DFT-r2SCAN predicts that tetragonal Ca2MgPd3As4 in P-4m2 has a density of states within about 0.4 eV of the Fermi level of 0.348 states/eV per atom.

DFT-HSE06 gives an In_Rh center in tetragonal SrRhPF in P4/nmm (substitution level 1/8) a density of states within about 0.4 eV of the Fermi level of 0.236 states/eV per atom.

DFT (LDA) predicts that orthorhombic BaSrMgHgN in Pmmm has a density of states within about 0.4 eV of the Fermi level of 0.605 states/eV per atom.

DFT-r2SCAN predicts that Hf substituting for Zr in ZrTi2InB in P2/m (1 in 6) has a density of states within about 0.4 eV of the Fermi level of 0.636 states/eV per atom.

MS0 predicts that monoclinic Ca2IrGaO6 in C2/m has a density of states within about 0.4 eV of the Fermi level of 0.360 states/eV per atom, a spin polarisation near the Fermi level of -62.29 % and a largest spin moment on one atom of 1.102 μB.

DFT-HSE06 predicts that a neutral H interstitial in RhPd3 in Pm-3m (32-atom cell) has a density of states within about 0.4 eV of the Fermi level of 1.025 states/eV per atom.

DFT-HSE06 predicts that a N_O center (site 6 of 7) in monoclinic BaMn3O6 in C2/m (substitution level 1/24) (remark: not the ground state; doubtful: the cell isn't fully relaxed) has a density of states within about 0.4 eV of the Fermi level of 0.004 states/eV per atom, a net spin moment of the cell of 43 μB and a largest spin moment on one atom of 3.487 μB.

DFT-PBEsol gives a Co_Mg center in orthorhombic MgZr2N3 in Pnma (substitution level 1/8) a density of states within about 0.4 eV of the Fermi level of 0.184 states/eV per atom, a spin polarisation near the Fermi level of -8.65 %, a net spin moment of the cell of 2.408 μB and a largest spin moment on one atom of 2.023 μB.

r2SCAN+SOC predicts that vanadium substituting for Hf in rhombohedral Hf6O in R-3 (substitution level 1/24) has a density of states within about 0.4 eV of the Fermi level of 0.601 states/eV per atom.

r2SCAN+SOC predicts that an In_Pt^0 center (8-fold site) in hexagonal BaPt4In6 in P-6m2 (supercell of 33 atoms) has a density of states within about 0.4 eV of the Fermi level of 0.345 states/eV per atom.

DFT-HSE06 predicts that orthorhombic TiNb3Co4Cu2 in Amm2 has a density of states within about 0.4 eV of the Fermi level of 0.533 states/eV per atom.

DFT-r2SCAN predicts that an Ag_Ir center in orthorhombic CaIrPtSi2 in Cmme (substitution level 1/6) has a density of states within about 0.4 eV of the Fermi level of 0.343 states/eV per atom.

SOGGA predicts that Ge substituting for Bi in Cu4BiP10 in R3m (1 in 4) has a density of states within about 0.4 eV of the Fermi level of 0.152 states/eV per atom.

r2SCAN+SOC predicts that a Zr_Ti center in Heusler TiCu2Al (substitution level 1/8) has a density of states within about 0.4 eV of the Fermi level of 0.407 states/eV per atom.

HSE06+D3(BJ) predicts that an I_Se center (site 1 of 5) in monoclinic ordered NbWS1.5Se2.5 in Pm (substitution level 1/10) has a density of states within about 0.4 eV of the Fermi level of 0.283 states/eV per atom.

DFT-r2SCAN predicts that a V_Ga^0 center (next to 8 Ga and 4 Hf) in tetragonal Hf2MoGa5 in I4/mmm (supercell of 32 atoms) has a density of states within about 0.4 eV of the Fermi level of 0.448 states/eV per atom.

r2SCAN+rVV10 predicts that a Cr_In center (site 1 of 2) in rhombohedral In3Te4 in R-3m (substitution level 1/12) has a density of states within about 0.4 eV of the Fermi level of 0.258 states/eV per atom, a spin polarisation near the Fermi level of 14.93 %, a net spin moment of the cell of 4.101 μB and a largest spin moment on one atom of 3.724 μB.

OFR2 predicts that a Mn_Rh^0 center in tetragonal Hf2MnRh in P4/mmm (supercell of 32 atoms) has a density of states within about 0.4 eV of the Fermi level of 0.657 states/eV per atom.

DFT-PBEsol gives a Hf_W center in tetragonal tungsten digermanide in I4/mmm (substitution level 1/9) a density of states within about 0.4 eV of the Fermi level of 0.297 states/eV per atom.

DFT-r2SCAN predicts that orthorhombic Ir12NiRu3 in Immm has a density of states within about 0.4 eV of the Fermi level of 0.965 states/eV per atom and an energy of mixing from Ir3Ni and Ir3Ru in the I4/mmm structure of 4.753 meV/atom.

r2SCAN+SOC predicts that an Au_Mg center in cubic ordered Mg0.5Zn0.5Ag in Fm-3m (substitution level 1/8) has a density of states within about 0.4 eV of the Fermi level of 0.273 states/eV per atom.

DFT-HSE06 predicts that monoclinic thallium monotelluride in C2/c (remark: doubtful) has a density of states within about 0.4 eV of the Fermi level of 0.259 states/eV per atom.

DFT-r2SCAN predicts that W substituting for Ir in L12 TiIr3 in Pm-3m (16.7% W) has a density of states within about 0.4 eV of the Fermi level of 0.785 states/eV per atom.

DFT-PBEsol gives F substituting for O (next to 2 Nb and 1 V) in VNbO4 in P2/c (1 in 16) a density of states within about 0.4 eV of the Fermi level of 0.445 states/eV per atom, a spin polarisation near the Fermi level of 88.99 %, a net spin moment of the cell of 9 μB and a largest spin moment on one atom of 1.644 μB.

GAM gives a Mg_Ca^0 center in tetragonal Ca2MgZn4Ge3 in P-4m2 (supercell of 30 atoms) a density of states within about 0.4 eV of the Fermi level of 0.258 states/eV per atom.

HSEsol gives Au substituting for Pt (9-fold site) in LaPt3B in P4mm (16.7% Au) a density of states within about 0.4 eV of the Fermi level of 0.324 states/eV per atom.

DFT-HSE06 gives a V_W^0 center (next to 5 Ge and 5 Si) in tetragonal WGeSi in I4mm (supercell of 36 atoms) a density of states within about 0.4 eV of the Fermi level of 0.156 states/eV per atom.

DFT-r2SCAN gives cubic americium phosphide in Fm-3m a density of states within about 0.4 eV of the Fermi level of 2.034 states/eV per atom, a spin polarisation near the Fermi level of 96.01 % and a largest spin moment on one atom of 5.950 μB.

r2SCAN+SOC predicts that rhombohedral Sc2ZnAl3 in R-3m has a density of states within about 0.4 eV of the Fermi level of 0.628 states/eV per atom.

DFT-PBEsol gives a Ti_Hf center in trigonal HfZr2MoN4 in P3m1 (substitution level 1/4) a density of states within about 0.4 eV of the Fermi level of 0.510 states/eV per atom.

r2SCAN+SOC predicts that trigonal RuIr2Si2 in P-3m1 has a density of states within about 0.4 eV of the Fermi level of 0.543 states/eV per atom.

OFR2 gives rhombohedral Fe3Ir in R-3m a density of states within about 0.4 eV of the Fermi level of 0.701 states/eV per atom, a spin polarisation near the Fermi level of -9.35 % and a largest spin moment on one atom of 2.785 μB.